PBEsol run on fluorite-type CoSi2 (Fm-3m), (110) surface, 3.8 Å film finished: work function φ = 4.84 eV; vs experimental value: CoSi2 (Fm-3m): work function 4.62 eV (polycrystal)